DFT results

Compound	Space group	Functional	Result
C$_{16}$H$_{14}$Br$_{2}$N$_{2}$	#14	r2SCAN + spin-orbit coupling	valence-band spin splitting 0.00 meV; valence-band spin-splitting coefficient α 0.00 eV Å; spin splitting of the conduction band 0.00 meV; spin-splitting coefficient α$_{CB}$ 0.00 eV Å
Sr3Nb4O12	Im-3	r2SCAN	mean Bader atomic volume of strontium 15.9 Å³; mean Bader atomic volume of niobium 9.4 Å³; mean Bader atomic volume of oxygen 13.9 Å³